Simulation summary

Task: estimate the DFT (r2SCAN) result for cubic NiCa<sub>2</sub>H<sub>6</sub> (space group Fm-3m).
Answer: density 2.80 g/cm^3, energy above the lowest-energy combination of other phases 26 meV atom⁻¹, atomization energy per atom 3.06 eV atom⁻¹ and DOS at E<sub>F</sub> 0.02 per eV per atom

Task: estimate the DFT (r2SCAN) result for cubic silver antimony selenide (AgSbSe<sub>2</sub>) (space group Fd-3m).
Answer: density 6.73 g/cm^3, energy above the lowest-energy combination of other phases 31 meV atom⁻¹ and atomization energy per atom 2.83 eV atom⁻¹
Measurements on AgSbSe2 (halite, Fm-3m) find a density of 6.6 g/cm³.

Task: estimate the r2SCAN+U result for trigonal NiLaF<sub>7</sub> (space group P312).
Answer: density 3.74 g/cm^3

Q: What does r2SCAN+rVV10 give for K2SnSe3 (space group Cmce)?
A: The density is 4.09 g/cm^3 and the energy above the lowest-energy combination of other phases is -9 meV atom⁻¹.
When K2SnSe3 (triclinic, P-1) is measured, the density is 3.53 g/cm³ (single crystal, calculated from X-ray cell).

Task: estimate the r2SCAN+rVV10 result for BiTeCl (space group P63mc).
Answer: density 6.23 g/cm^3, energy above the lowest-energy combination of other phases -27 meV atom⁻¹ and atomization energy per atom 2.84 eV atom⁻¹

Task: estimate the DFT (r2SCAN) result for trigonal SnBeAcH (space group P3m1).
Answer: density 7.43 g/cm^3, energy above the lowest-energy combination of other phases -29 meV atom⁻¹ and atomization energy per atom 3.86 eV atom⁻¹

Q: What does DFT (r2SCAN) give for tetragonal zinc cyanamide (ZnCN<sub>2</sub>) (space group I-4m2)?
A: The density is 3.37 g/cm^3, the energy above the lowest-energy combination of other phases is 5 meV atom⁻¹ and the atomization energy per atom is 4.81 eV atom⁻¹.

Task: estimate the DFT (r2SCAN) result for Mn2SbAs (space group P-6m2).
Answer: density 6.49 g/cm^3, energy above the lowest-energy combination of other phases 38 meV atom⁻¹, atomization energy per atom 3.27 eV atom⁻¹ and DOS at E<sub>F</sub> 0.42 per eV per atom

Task: estimate the DFT (PBEsol) result for rhombohedral TbK<sub>2</sub>CsCl<sub>6</sub> (space group R3).
Answer: density 2.88 g/cm^3

Q: What does DFT (r2SCAN) give for tetragonal Ga<sub>2</sub>BePt<sub>2</sub>Si (space group P-4m2)?
A: The density is 9.90 g/cm^3 and the DOS at E<sub>F</sub> is 0.343 per eV per atom.

Task: estimate the DFT (r2SCAN) result for CaMg2NiIn2 (space group Cmcm).
Answer: density 4.66 g/cm^3, energy above the lowest-energy combination of other phases 80 meV atom⁻¹, atomization energy per atom 2.77 eV atom⁻¹ and DOS at E<sub>F</sub> 0.50 per eV per atom

Task: estimate the DFT (r2SCAN) result for rhombohedral In<sub>5</sub>Cu<sub>2</sub>Li<sub>3</sub>O<sub>10</sub> (space group R3m).
Answer: density 5.83 g/cm^3, energy above the lowest-energy combination of other phases 34 meV atom⁻¹ and atomization energy per atom 4.32 eV atom⁻¹

Q: What does DFT (r2SCAN) give for NaSbO3 (space group P2/m)?
A: The density is 5.06 g/cm^3 and the energy above the lowest-energy combination of other phases is 183 meV atom⁻¹.
In the lab, NaSbO3 (brizziite, R-3) shows a density of 4.82 g/cm³ (specific gravity).

Task: estimate the DFT (r2SCAN) result for monoclinic Bi<sub>2</sub>TlKS<sub>4</sub> (space group P2/m).
Answer: density 6.00 g/cm^3, energy above the lowest-energy combination of other phases -1 meV atom⁻¹ and atomization energy per atom 3.13 eV atom⁻¹

Task: estimate the DFT (r2SCAN) result for orthorhombic iridium(III) sulfide (Ir<sub>2</sub>S<sub>3</sub>) (space group Pbcn).
Answer: density 10.10 g/cm^3, energy above the lowest-energy combination of other phases -18 meV atom⁻¹ and atomization energy per atom 5.13 eV atom⁻¹
As measured, Ir2S3 (Pbcn) has a density of 10.2 g/cm³ (orthorhombic, 298 K) and a cohesive energy of 5.06 eV per atom.

Task: estimate the DFT (r2SCAN) result for LaMgPt (space group P-62m).
Answer: density 8.43 g/cm^3, energy above the lowest-energy combination of other phases -33 meV atom⁻¹, atomization energy per atom 4.73 eV atom⁻¹ and DOS at E<sub>F</sub> 0.79 per eV per atom

Q: What does DFT (r2SCAN) give for hexagonal In<sub>3</sub>Tl<sub>3</sub>Sr<sub>2</sub> (space group P-6m2)?
A: The density is 7.96 g/cm^3, the energy above the lowest-energy combination of other phases is 67 meV atom⁻¹, the atomization energy per atom is 2.50 eV atom⁻¹ and the DOS at E<sub>F</sub> is 0.57 per eV per atom.

Q: What does DFT (r2SCAN) give for trigonal Nb<sub>2</sub>ScCaN<sub>4</sub> (space group P-3m1)?
A: The density is 5.95 g/cm^3, the energy above the lowest-energy combination of other phases is 23 meV atom⁻¹, the atomization energy per atom is 6.37 eV atom⁻¹ and the DOS at E<sub>F</sub> is 0.37 per eV per atom.

Task: estimate the r2SCAN+rVV10 result for rhombohedral ordered Ba<sub>2</sub>NI<sub>0.5</sub>Br<sub>0.5</sub> (space group R-3m).
Answer: density 5.42 g/cm^3, energy above the lowest-energy combination of other phases 0 meV atom⁻¹ and atomization energy per atom 4.08 eV atom⁻¹

Q: What does r2SCAN+rVV10 give for Ba3Pb2Br10 (space group Pnma)?
A: The density is 5.58 g/cm^3, the energy above the lowest-energy combination of other phases is 8 meV atom⁻¹ and the atomization energy per atom is 3.79 eV atom⁻¹.

Q: What does DFT (r2SCAN) give for Ga2Si2O7 (space group C2/m)?
A: The density is 4.47 g/cm^3 and the atomization energy per atom is 5.71 eV atom⁻¹.

Q: What does DFT (r2SCAN) give for orthorhombic Cu<sub>2</sub>LiK<sub>2</sub>S<sub>3</sub> (space group Amm2)?
A: The density is 2.62 g/cm^3, the energy above the lowest-energy combination of other phases is 101 meV atom⁻¹, the atomization energy per atom is 3.37 eV atom⁻¹ and the DOS at E<sub>F</sub> is 0.33 per eV per atom.

Q: What does DFT (r2SCAN) give for hexagonal NbKS<sub>2</sub> (space group P6<sub>3</sub>/mmc)?
A: The density is 4.04 g/cm^3, the energy above the lowest-energy combination of other phases is -5 meV atom⁻¹ and the atomization energy per atom is 4.69 eV atom⁻¹.

Q: What does DFT (r2SCAN) give for orthorhombic SnCl<sub>2</sub>·H<sub>2</sub>O (space group Pnma)?
A: The density is 3.12 g/cm^3, the energy above the lowest-energy combination of other phases is 33 meV atom⁻¹ and the atomization energy per atom is 3.30 eV atom⁻¹.

Task: estimate the DFT (r2SCAN) result for hexagonal lithium zinc phosphide (LiZnP) (space group P6<sub>3</sub>mc).
Answer: density 3.81 g/cm^3

Task: estimate the r2SCAN+rVV10 result for hexagonal lithium monoboride (LiB) (space group P6<sub>3</sub>/mmc).
Answer: density 1.37 g/cm^3, energy above the lowest-energy combination of other phases 24 meV atom⁻¹, atomization energy per atom 4.17 eV atom⁻¹ and DOS at E<sub>F</sub> 0.17 per eV per atom

Task: estimate the DFT (r2SCAN) result for RbSm2CuS4 (space group Cmcm).
Answer: density 4.89 g/cm^3 and energy above the lowest-energy combination of other phases -29 meV atom⁻¹

Q: What does r2SCAN+rVV10 give for hexagonal PtScP (space group P6<sub>3</sub>mc)?
A: The density is 8.95 g/cm^3, the atomization energy per atom is 5.95 eV atom⁻¹ and the DOS at E<sub>F</sub> is 0.353 per eV per atom.

Task: estimate the DFT (r2SCAN) result for orthorhombic IrYGe (space group Pnma).
Answer: density 10.49 g/cm^3, energy above the lowest-energy combination of other phases -34 meV atom⁻¹, atomization energy per atom 6.06 eV atom⁻¹ and DOS at E<sub>F</sub> 0.32 per eV per atom

Q: What does DFT (r2SCAN) give for CoCuO<sub>2</sub> delafossite?
A: The density is 6.56 g/cm^3, the energy above the lowest-energy combination of other phases is -60 meV atom⁻¹ and the atomization energy per atom is 4.69 eV atom⁻¹.

Q: What does DFT (r2SCAN) give for monoclinic ordered Sr<sub>2</sub>Cd<sub>0.5</sub>Zn<sub>0.5</sub>P<sub>2</sub> (space group P2<sub>1</sub>/m)?
A: The density is 4.13 g/cm^3 and the atomization energy per atom is 3.40 eV atom⁻¹.

Task: estimate the DFT (r2SCAN) result for rhombohedral SnSrNa<sub>5</sub>Sb (space group R3m).
Answer: density 3.18 g/cm^3, energy above the lowest-energy combination of other phases 53 meV atom⁻¹ and atomization energy per atom 2.08 eV atom⁻¹